Calculated properties

Task: estimate the Ziman's formula (on r²SCAN's electron-phonon coupling, with PBEsol's spin-orbit correction) result for HfAu in P4/nmm, tetragonal.
Answer: temperature coefficient of the phonon-limited resistivity at 300 K (r2SCAN, with any spin-orbit correction) 0.348 % per K

Q: What does Ziman's formula (on r²SCAN's electron-phonon coupling, with PBEsol's spin-orbit correction) give for tantalum heminitride in P-3m1, trigonal (spin-orbit: if heavy)?
A: The temperature coefficient of the phonon-limited resistivity at 300 K (r2SCAN, with any spin-orbit correction) is 0.391 % per K.